Crystal, Symmetry, Functional, Plasma frequency ωp of the free electrons [eV]
Y4BSe3, Cmmm, "r2SCAN, from the optical spectrum", 3.44
antiperovskite La3AlN, Pm-3m, "r2SCAN, from the optical spectrum", 3.29
CuV, "P4/nmm, #129", "r2SCAN, from the optical spectrum", 3.55
ZrNbN, P4/nmm, "r2SCAN, from the optical spectrum", 4.85